First-principles data

At the HSE06 on r2SCAN geometries level, an O atom (bonded to 3 In and 1 Ga; 2.60 Å from the defect) at an O vacancy holding one H (charge -1; as H on metal; the missing O was bonded to 4 In; nearest metals In at 2.0 Å, In at 2.3 Å, In at 2.3 Å, In at 2.3 Å and In at 3.6 Å) in amorphous In-Ga mixed oxide with a molar In-to-Ga ratio of 3:1 (remark: such values missed their lab check; a learned potential made the glass; it may ionize in a larger cell; metals trap two of the electrons, and in HSE06 such forms are almost never as stable as charge +1) shows a ¹⁷O C_Q of 2.05 MHz.
According to ωB97X-D3(BJ), the gas-phase insertion Pt(MeCp)(CH3)3 + SiHCl → Pt(SiHClCH3)(MeCp)(CH3)2 has a r_Pt–C (broken bond, product geometry) of 3.45 angstrom, a Mayer bond order between the formerly bonded Pt and C atoms in the product of 0.00, a length of the new platinum–silicon bond in the reaction product of 2.27 angstrom, a Pt-Si Mayer BO (bond formed, product) of 0.91, a length of the new silicon–carbon bond in the reaction product of 1.86 angstrom and a Si-C Mayer BO (bond formed, product) of 1.13.
According to PBEsol, diffusion of the pair of substitutional Zn and a vacancy on Si sites along the (211) twin boundary in C11b MoSi2 (remark: not checked against measurements; may be too low, as the bulk's cell is small) has a point-defect segregation energy from bulk MoSi2 (negative if exothermic) of -2.22 eV.
At the transition-state theory on RPBE//r2SCAN+rVV10 level, the etch step Cl2(g) → Cl (held as an anion, near the surface but with no covalent bond to it) + Cl (on the site's neighbour Ge and the site's own Si), with the surface's Ge-Si (the named bond) parted (the first reaction of Cl2 near the Si-Ge dimer bond of (*Ge)2(*GeCl)SiCl) on chlorine-passivated Si0.5Ge0.5(100)-2×1 surface with a single Cl bonded to every dimer atom (near the site: one Ge that starts bonded to Cl at 2.16, Si at 2.40, Si at 2.41 and Si at 2.46 Å, 1.22 nm² cell) (remark: r2SCAN+rVV10 missed its lab check on barriers; another bond may react more easily; one random arrangement of the alloy) shows a log base 10 of the number of barrier crossings per second per open site from the gas at 25 °C and 1 Torr of -17.8, a log base 10 of the number of barrier crossings per second per open site from the gas at 250 °C and 1 Torr of -9.1 and a log base 10 of the number of barrier crossings per second per open site from the gas at 600 °C and 1 Torr of -4.3.
At the HISS level, Cd on In's site in bixbyite In2O3 (Ia-3) (on the In site with 6 O neighbours at a mean 2.19 Å, net spin 2 μB at charge +1 and 1 μB at charge 0) (remark: the same atoms are lower as another defect; the host itself traps this carrier about as well; this method missed its lab check) shows a charge-state transition level (+/0) referenced to the VBM of 1.09 eV and a charge-state transition level (+/0) under the CBM of 2.45 eV.
According to HSE06 on r2SCAN geometries, an In atom (neighbours O at 2.11, 2.14, 2.18 and 2.24 Å; H at 1.85 Å; nearest metal Zn at 2.82 Å; 1.85 Å from the defect) at an O vacancy holding one H (charge 0; as H on metal; the missing O was bonded to 2 In and 1 Ga; nearest metals In at 1.7 Å, In at 2.1 Å, Ga at 2.9 Å, Zn at 3.0 Å and Ga at 3.1 Å) in a-InGaZnO4 (low density, 5.53 g/cc) (remark: not checked against measurements; a learned potential made the glass; it may ionize in a larger cell; this method's Ga and In couplings were 30 to 70% too small in two measured radicals; the isotropic part lacks core polarization; this form is never the stable one in HSE06) has an isotropic part of the ¹¹⁵In hyperfine tensor of 22.3 MHz, a principal hyperfine parameter Aii of ¹¹⁵In (smallest in magnitude) of -6.7 MHz, a ¹¹⁵In hyperfine coupling tensor principal component (intermediate in magnitude) of -14.6 MHz and a ¹¹⁵In hyperfine coupling tensor principal component (largest in magnitude) of 88.3 MHz.
According to PBEsol on r2SCAN geometries, Li migration by the interstitial mechanism in Ni3Si (Pm-3m) (remark: not checked against measurements) has an in-plane migration barrier, (001) plane of 0.34 eV, a migration energy for three-dimensional diffusion of 0.62 eV and a formation energy of the highest transition state for Li migration, referenced to bulk Li of 3.96 eV.
At the r2SCAN+rVV10 level, a free-standing (001) film of 2 cation layers cut from tetragonal (P42/nmc) Hf0.5Zr0.5O2 (indexed on a 3.6 × 3.6 × 5.2 Å cell, Hf and Zr in alternate planes, with 2 H2O taken up on each face per 26 Å² cell) (remark: the same calculation in HSE06 missed its lab check; it may have no barrier to the lower form; sensitive to the arrangement of H; only metastable; the k-mesh can miss a band edge) shows a bulk-based ionization potential (IP) of the surface with higher E_vac of 5.97 eV and an E_vac − E_VBM(bulk) on the side with the lower vacuum level of 5.46 eV.
According to TASK, an O dangling bond (backed by two Al) near the interface of amorphous Al2O3 on monolayer MoS2 (1.3 Å into the amorphous Al2O3 from interface 1) (remark: one site in one model; shallow levels aren't counted; the defect moves or rebonds away from this site; includes a wider rearrangement of the stack; its depth differs with its charge) has a stable defect charge at EF = EV of 1L-MoS2 of 1 e and a stable charge state with the Fermi level at the conduction band minimum of monolayer MoS2 of -1 e.
At the r2SCAN level, the recoil ejection of GeO from the surface of pristine Ge(100) in the p(2×2) buckled-dimer reconstruction after an uptake of 6.3 O atoms nm⁻² (kick along the outward normal to the group GeO as a whole with ligands that it shared with its neighbours, which has 1 Ge-O and 1 O-Ge bonds to the surface and whose Ge is outermost, 1.28 nm² cell at 0 K) (remark: Bader's method divides the host's own bonds unreliably) shows a pre-recoil Bader charge QB of the Ge that receives the kick of 1.22 e and an average QTAIM charge of the Ge atoms directly bonded to it before the impulse of 1.66 e.
At the LAK with a full core hole on r2SCAN geometries level, an O atom (neighbours Ga at 1.84 Å (which has 4 O), Ga at 1.86 Å (4 O), Ga at 1.94 Å (3 O); 3.18 Å from the defect) at an O vacancy (charge 0; the missing O was bonded to 2 Ga and 1 Zn; nearest metals Zn at 1.6 Å, Ga at 1.6 Å, Ga at 2.7 Å, Zn at 3.7 Å and Ga at 3.7 Å) in amorphous Ga-Zn mixed oxide with a molar Ga-to-Zn ratio of 1:1 (remark: such values missed their lab check; a learned potential made the glass) shows an O K-edge absorption onset shift relative to the same atom without the defect of -0.40 eV and an O K-edge absorption centroid shift relative to the same atom without the defect of 0.02 eV.
At the r2SCAN on r2SCAN+rVV10 geometries level, a surface Ti atom (bonded to 5 O, and to F of the adsorbate; 0.7 Å below the adsorbate-free surface's top heavy atom; one of 2 alike) beside intact adsorbed SiF4 on clean (101)-oriented anatase-type TiO2 surface (coverage 0.86 per nm²) (remark: at best metastable, as a reacted form is lower) shows a net Bader charge of the titanium atom in the ground state of 2.30 e and a Bader charge on core-ionised Ti, counting the hole's positive charge of 2.10 e.
According to r2SCAN, the calcium-fluorine pair (Ca_Hf–F_i) in baddeleyite-type HfO2 (net spin 1 μB at charge -2 and 0 μB at charge -3, in a metastable form at charge -2) (remark: one charge is never the lowest (negative U); this method missed its lab check) has a charge-state transition level (2-/3-) referenced to the VBM of 1.16 eV and a charge-state transition level (2-/3-) under the CBM of 3.42 eV.
At the rev-vdW-DF2//r2SCAN+rVV10 level, the reaction PH3(g) → PH2* + H* (dissociative adsorption; PH2 goes to the Al atom and H to the N atom) at two bonded surface atoms (bare Al and bare N) on clean (10-10)-oriented AlN surface (1.23 nm² cell) (remark: not checked against measurements) shows an adsorption energy prior to reaction (negative values indicate binding) of -1.08 eV and a product energy relative to the isolated reactants of -2.32 eV.
At the LAK on r2SCAN geometries level, an O atom (bonded to 1 Ga and 3 Zn at 1.87 to 2.20 Å) in amorphous Ga-Zn oxide (Ga:Zn = 1:5) (defect-free, quenched sample 3) (remark: such values missed their lab check; a learned potential made the glass) shows a ¹⁷O C_Q of 2.72 MHz.
According to HSE06, lead-site germanium in galena (PbS) (#225) (remark: this method missed its lab check) has a sole stable charge state of 0.00 e.
According to ωB97M-V/SMD//B3LYP-D4 with no outer waters, the aqueous conversion of [SnI(H2O)5]⁺ (pentagonal pyramidal, singlet) to [SnI(H2O)2]⁺ (trigonal pyramidal, singlet) (balanced by liquid water) (remark: not checked against measurements; a structure keeps a stray imaginary mode) has a ΔG⦵ at 25 °C of -13.2 kJ/mol.
At the r2SCAN-D4//ωB97X-D3(BJ) level, the product complex of the gas-phase ligand exchange Hf(N(CH3)2)3Cp + Si2H6 → HfH(N(CH3)2)2Cp + CH3N(CH3)SiH2SiH3 (singlet) (remark: not checked against measurements) shows an enthalpy relative to the separated reactants at 298 K of 12.3 kJ/mol.
At the r2SCAN+rVV10 level, a shorted capacitor of wurtzite Al0.67Sc0.33N (0001) between Mo(110) electrodes (8 cation planes thick, ordered alloy with zigzag chains of the rarer cation, bcc Mo strained to fit the film, abrupt single-domain model, with Ru in place of the metal of the electrode's first plane at its top interface, polarized toward the top interface, planes counted from the interface that the polarization points away from) (remark: not checked against measurements; an electrode reconstructed) shows an avg. cation Bader charge, cation plane no. 7 of 2.22 e and an avg. cation Bader charge, cation plane no. 8 of 2.11 e.
According to r2SCAN+rVV10, the ligand transfer F* + NbCl5 → Cl* + NbFCl4, which hands Cl to the added Zr atom (originally bonded to 6 F) on β-ZrF4(100) carrying one extra ZrF4 formula unit (1.54 nm² cell) has a qTS(Zr) of the reacting atom (Bader) of 2.80 e, a qTS(F) of the reacting atom (Bader) of -0.72 e, a qTS(Nb) of the reacting atom (Bader) of 2.50 e and a qTS(Cl) of the reacting atom (Bader) of -0.63 e.
At the r2SCAN level, cleavage along the (100) plane of orthorhombic Rh2Si (#62) (Co2Si-type structure, axes b < a < c, cut between atomic planes 0.72 Å apart, with Rh outermost on both sides) shows a cohesive stress at a rigid separation of 0.15 Å of 16.7 GPa, a cohesive stress at a rigid separation of 0.3 Å of 25.3 GPa, a cohesive stress at a rigid separation of 0.45 Å of 29.1 GPa, a cohesive stress at a rigid separation of 0.6 Å of 29.9 GPa, a cohesive stress at a rigid separation of 0.8 Å of 28.5 GPa and a cohesive stress at a rigid separation of 1.05 Å of 25.0 GPa.
At the harmonic transition-state theory on rev-vdW-DF2 level, the bond-breaking step MoO2Br2* → MoOBr2* + oxygen adatom on molybdenum (321) with a preadsorbed NH density of 12.6 nm⁻² (1.11 nm² cell) (remark: this method missed its lab check on clean surfaces' barriers; the barrier may be far too high, as the top wasn't joined to the reactant; no saddle, as the path falls straight to the products; may be too fast, as any rise to the separated fragments isn't counted) shows a log10 of the reactive sticking probability at 300 °C, assuming no blocking by the layer of 0.0.
At the CCSD(T)//ωB97X-D3(BJ) level, the gas-phase ion-pair formation e⁻ + TaCl5(NH3) → TaCl5⁻ + NH3⁺ + e⁻ (remark: not checked against measurements) shows a thermochemical threshold at 0 K of 8.76 eV.
According to harmonic transition-state theory on r2SCAN+rVV10//rev-vdW-DF2, the reaction Ru(C2H5)Cp(CO)2* → Ru(C2H5)Cp(CO)* + CO* on Ru(10-15) precovered with 8.9 NH per nm² (1.69 nm² cell) (remark: the same calculation in rev-vdW-DF2 missed its lab check on clean surfaces' barriers; may be too fast, as any rise to the separated fragments isn't counted) has a log10(kf/s⁻¹) at 200 °C of 7.7, a log10(kf/s⁻¹) at 300 °C of 8.8, a log10(kf/s⁻¹) at 400 °C of 9.5 and a log10 of the reactive sticking probability at 300 °C, assuming no blocking by the layer of 0.0.